When the (10-10) surface of Mg2Ni3As (space group P63/mmc) (8.6 Å film) is calculated with DFT-PBEsol, the density of states within about 0.2 eV of the Fermi energy is 0.619 states/eV per atom.
When Rh8InGaAl6 (space group I4/mmm) is calculated with DFT-PBEsol, the density of states within about 0.4 eV of the Fermi energy is 0.374 states/eV per atom and the mixing energy relative to Rh₄GaAl₃ and Rh₄InAl₃ in the P4/mmm structure is 3.623 meV per atom.
We ran rev-vdW-DF2 on the MoZn₃ (111) surface (space group Pm3̄m, cubic) (8.8 Å thick layer) and found that its work function Φ is 4.67 eV.
We ran MACE-MPA-0 (machine-learned potential) on As at the Si position in Hf₂PdSi₂ (space group Immm, orthorhombic) (1/16 substitution) and found that its substitution energy E_sub is 0.48 eV.
We ran DFT-r2SCAN on Pt at the Ag position in φ-AgIn₂ (1/8 substitution) and found that its density of states within about 0.4 eV of the Fermi energy is 0.363 states/eV per atom.
When the LaAg₂Zn₂ (100) surface (space group I4/mmm, tetragonal) (6.4 Å thick layer) is calculated with r2SCAN+SOC, the density of states within about 0.2 eV of the Fermi energy is 0.702 states/eV per atom.
We ran PET-OMat-S (machine-learned potential) on LaAu₃Ge (space group Cm, monoclinic) and found that its bulk modulus B is 86 GPa.
We ran DFT-PBEsol on vanadium at the Sn position in stannite-type Cu₂CdSnS₄ (1/4 substitution) and found that its substitution energy E_sub is -0.69 eV.
We ran r2SCAN+D3(BJ) on N at the O position (site 1 of 3) in CdO (space group R3m, rhombohedral) (1/12 substitution) and found that its substitution energy E_sub is 4.74 eV.
We ran PBEsol+DMFT on Co8MnAl3Ga4 (space group Pm-3m) and found that its largest long-lived d-shell local moment in the paramagnetic state is 3.435 Bohr magnetons and its highest instantaneous on-site magnetic moment of the d electrons is 3.613 Bohr magnetons.
When Sn at the Al position in Ga₂AlSb₃ (space group P31m, trigonal) (1/6 substitution) is calculated with DFT-PBEsol (remark: doubtful), the substitution energy E_sub is 0.71 eV.
When the (100) surface of RhAl8 (space group I4/mmm) (16.8 Å film) is calculated with r2SCAN+SOC, the density of states within about 0.2 eV of the Fermi energy is 0.430 states/eV per atom.
When Mg2HgZnSeS3 (space group Cm) is calculated with DFT-PBEsol, the theoretical density is 4.399 g/cm³, the average distance from each atom to its closest neighbor is 2.398 Å, the a is 8.120 Å, the lattice parameter b is 8.099 Å, the length of lattice vector c is 6.916 Å and the lattice angle β of the conventional cell is 125.6 deg.
We ran DFT-r2SCAN on the (100) surface of VMo5 (space group Cmmm) (8.8 Å film) and found that its work function Φ is 4.58 eV.
When the InGa₂Te₄ (101) surface (space group I4̄2m, tetragonal) (16.3 Å thick layer) is calculated with DFT-HSE06 (remark: doubtful: it includes the strain energy of another functional's geometry), the surface energy is 0.19 J/m2.
We ran DFT-HSE06 on a neutral S vacancy (site 2 of 4) in ZrWMo₂S₈ (space group P6̄m2, hexagonal) (36-atom simulation cell, with respect to the elemental phases) (remark: doubtful: it includes the strain energy of another functional's geometry) and found that its ΔEf is 3.67 eV.